First-principles data

rev-vdW-DF2 run on reaction Ru(PhEt)(chd)* → Ru(cyclo[CH2CHCHCHCHCH])(PhEt)* + H* on Ru(0001), PhEt: ethylbenzene, chd: 1,3-cyclohexadiene finished: r(C···H) of the scissile bond in the transition structure = 1.53 Å, ν_imag of the transition state (magnitude, slab frozen) = 819 cm⁻¹, net charge on the adsorbate at the saddle point (Bader partitioning) = 0.19 e, zero-point energy contribution to the forward activation barrier = -0.10 eV